Computed values

PET-OMat-S (machine-learned potential) predicts that CuAu₅ (space group No. 12) has a volume of 17.0 Å³/atom.
PBEsol predicts that MnIrCoAl (space group No. 93) has a density of states within about 0.4 eV of the Fermi level of 0.599 states/eV per atom, a spin polarisation near the Fermi level of 70.73 %, a shear modulus (Hill average) of 99.30 GPa, a Young's modulus (Hill average) of 260.0 GPa, a highest zone-centre vibration of the computed cell of 384.4 cm⁻¹ and a largest spin moment on one atom of 3.090 μB.
LDA predicts that LuN₂ (space group No. 225) (remark: doubtful: the cell is unstable against strain in DFT) has an elastic constant C11 of -25.05 GPa, an elastic constant C12 of 258.5 GPa and an elastic constant C44 of 52.41 GPa.
PBEsol predicts that Lu₄PdPtAl₂ (space group No. 25) has a volume of 21.1 Å³/atom.
r²SCAN predicts that Ti₅In₂ (space group No. 12) has a shortest distance from Ti to its first shell of neighbours of 2.824 Å and a longest distance from Ti to its first shell of neighbours of 3.218 Å.
r²SCAN gives MgCdMo2O8 (space group P2) a density of 5.384 g/cm³, a mean distance to the nearest neighbour of 1.873 Å, a lattice constant a of 4.859 Å, a lattice constant b of 5.817 Å, a lattice constant c of 4.982 Å and a β of the conventional cell of 90.52 °.
r²SCAN predicts that InSbCl₆ (space group No. 12) has a volume of 29.4 Å³/atom.
LDA gives In₅Te₆ (space group No. 12) (ε_biax = -4.5% in the (010) plane, all other strains zero) a density of states within about 0.4 eV of the Fermi level of 0.276 states/eV per atom.
OFR2 predicts that RaSr₂RhO₅ (space group No. 71) (remark: doubtful: it includes the strain energy of another functional's geometry) has an energy of formation of -2.25 eV/atom.
r²SCAN predicts that CaLaPt₂Ni₆B₂ (space group No. 191) (ε_biax = -2% in the (0001) plane) has a volume of 13.1 Å³/atom.
r2SCAN+D3(BJ) predicts that C₃H₂₀Cl₂N₂O₅Pt (space group No. 2) (pressurized to 1.5 GPa) has a lowest optical phonon at the zone centre (negative if imaginary) of -111.0 cm⁻¹.
HSE06 predicts that YBiO₄ (space group No. 141) (remark: doubtful) has a hole mass (harmonic mean over directions) of 0.927 m_e.
PBEsol gives K2PdMg2Cl8 (space group C2/m) a calculated band gap of 1.89 eV.
HSE06 gives Hf₃V₂C₃N₂ (space group No. 139) a density of states within about 0.2 eV of the Fermi level of 0.343 states/eV per atom.
r2SCAN+D3(BJ) gives C2H4N2Se2 (space group P21/c) a volume of 13.4 Å³/atom.
LDA gives MgLa₃Ru (space group No. 221) a calculated band gap of 0.00 eV.
PBEsol gives MnFe₂MgN (space group No. 123) a lattice constant a of 3.782 Å, a lattice constant c of 3.740 Å, a density of 6.361 g/cm³, a mean distance to the nearest neighbour of 2.036 Å, a shortest distance from Mg to its first shell of neighbours of 2.660 Å and a longest distance from Mg to its first shell of neighbours of 2.675 Å.
r²SCAN gives Al₅P₂As₃ (space group No. 119) a volume of 21.9 Å³/atom.
HSE06 predicts that CaLa₂O₄ (space group No. 63) has a density of 5.465 g/cm³, a mean distance to the nearest neighbour of 2.380 Å, a lattice constant a of 3.488 Å, a lattice constant b of 11.72 Å, a lattice constant c of 11.35 Å and a mean distance from the Ca site to its 2 nearest neighbours of 2.317 Å.
HSE06 gives CuCo5 (space group Cmmm) (remark: doubtful: the cell isn't fully relaxed) a net moment of 1.65 μB/atom.
PBEsol predicts that FePd3Ni2 (space group Cmmm) (remark: without LO-TO splitting) has a top optical phonon of 246 cm-1.
HSE06 gives Fr₂NaLiSe₂ (space group No. 115) (uniaxial strain ∥ [100]: -1.5%) a calculated smallest direct gap of 2.744 eV, a median energy of the optical transitions of 6.474 eV, an energy relative to the unstrained cell of 0.689 meV/atom and a uniaxial stress, positive in tension of -0.437 GPa.
PET-MAD-S 1.6 (machine-learned potential) predicts that Pd3ZrSSe4 (space group P3m1) (remark: doubtful: it includes the strain energy of another functional's geometry) has an energy of formation of -0.58 eV/atom.
PBEsol predicts that cesium lead fluoride (space group No. 161) has a hole mass (harmonic mean over directions) of 0.545 m_e.